formula, space group, theory, density [g/cm^3], average nearest-neighbor distance [Å], a-axis length [Å], b-axis length [Å], cell length c [Å], β (conventional cell) [degrees]
Sc3In2P4N, "Cm, monoclinic", r2SCAN, 4.419, 2.463, 12.32, 3.584, 9.390, 114.4